First-principles data

HSE gives InGaAl2Sb4 (P1) (Cm order with 54% unlike pairs) (remark: doubtful: it includes the strain energy of another functional's geometry) an energy relative to the Cm ordering with 46% unlike pairs of 1.200 meV atom⁻¹.